Calculated properties

formula; space group; system; theory; remark; result; lab value
YSc3Ga3N7; R3m, no. 160; lattice parameters set to YSc3In3N7 values; BLYP; -; CBM effective mass 0.37 m_0; -
FePtNi6; P4/mmm, no. 123; -; SevenNet-l3i5 (machine-learned potential); -; bulk elastic modulus 223 GPa; -
Cd5ZnS6; P3m1, no. 156; +0.5% (0001) biaxial strain; HSE06 hybrid DFT; -; calculated minimum direct energy gap 2.361 eV; -
HfTaC2; Pm, no. 6; sheared by +3% between the [001] and [010] axes; PET-MAD-S 1.6 (machine-learned potential); -; "E_strain 6.449 meV per atom; shear stress τ 5.957 GPa"; -
GeSi2O6; C2; -0.8% biaxial strain in the (001) plane; DFT (PBEsol); -; volume 13 Å3/atom; -
Cd3P2; Pn-3m; -; MACE-MPA-0 (machine-learned potential); -; ΔE_f 0.1 eV per atom; Cd3P2 (P42/nmc): formation enthalpy = -24 kcal/mol
vacancy-ordered double perovskite rubidium hexachlorohafnate; -; -; DFT (PBEsol); without LO-TO splitting; highest-frequency Γ mode without LO–TO splitting 338 1/cm; -
plumbous oxide; -; 2D sheet, lattice parameters set to SnO values; DFT (PBE); -; "avg. NN distance r_NN 2.302 Å; separation of the outermost nuclei along the surface normal 2.536 Å; average distance from the Pb site to its 4 nearest neighbors 2.302 Å"; -